Compound, Space group, System, Theory, Hydrogen adsorption energy calculated with the RPBE functional [eV], Chlorine adsorption energy calculated with the RPBE functional [eV], RPBE adsorption energy of H relative to that of Cl [eV]
intermetallic NdNi₂Bi₂, "P4/nmm, no. 129", (112) face, RPBE, -0.17, -1.54, 1.37